Simulation summary

optB86b-vdW predicts that the (110) face of monoclinic LiAsSe2 (C2/m) (5.4 Å film) has an ionization potential of 5.25 eV.
PBE+D3(BJ) gives a 2D sheet of Janus SnSSe (1 layer) (remark: doubtful) an ionization potential of 5.97 eV.
PBEsol gives the (100) surface of In2GaNAs2 (Imm2) (5.8 Å film) an ionization potential of 4.92 eV.
LDA predicts that a 2D sheet of Al2TeSe (remark: doubtful) has an ionization potential of 5.55 eV.
PBE+D4 predicts that a 2D sheet of rhombohedral Bi2Te2Se (R-3m) (2 layers) has an ionization potential of 5.00 eV.
HSEsol gives the (110) face of chalcopyrite AgInSe2 (I-42d) (10.9 Å film) an ionization potential of 6.30 eV.
PBE predicts that the (11-20) face of trigonal PbSbAsO6 (P312) (10.4 Å film) has an ionization potential of 7.20 eV.
HSE06 predicts that a 2D sheet of trigonal ZrSSe (P-3m1) (1 layer) (remark: doubtful) has an ionization potential of 6.33 eV.
PBEsol gives the (11-20) face of trigonal Zn2AsI (P3m1) (8.3 Å film) an ionization potential of 5.20 eV.
LDA predicts that the (111) surface of cubic Ag2O (Pn-3m) (10.9 Å film) has an ionization potential of 5.38 eV.
PBEsol predicts that a 2D sheet of monoclinic HfTiS4 (P2/m) (2 layers) has an ionization potential of 6.22 eV.
PBEsol predicts that the (11-20) face of rhombohedral InScZnO4 (R3m) (6.8 Å film) has an ionization potential of 5.48 eV.
r2SCAN predicts that the (0001) surface of β-Ge3N4 (P63/m) (6.2 Å film) has an ionization potential of 6.51 eV.
LDA predicts that a sheet of skippenite (Bi2Se2Te) (R-3m) (3 layers) has an ionization potential of 5.67 eV.
PBE+D3(BJ) predicts that the (11-20) face of rhombohedral BiAlO3 (10.8 Å film) has an ionization potential of 5.73 eV.
PW91 predicts that the (110) face of orthorhombic LaVN2F2 (Imma) (10.7 Å film) has an ionization potential of 5.27 eV.